Calculated properties

| crystal | system | method | average total charge on the outer waters (IAO analysis) [e] |
|---|---|---|---|
| [AsO3(OH)]²⁻(aq) | tetrahedral, spin multiplicity 1 | ωB97M-V/SMD//B3LYP-D4 with 12 explicit outer waters | -0.63 |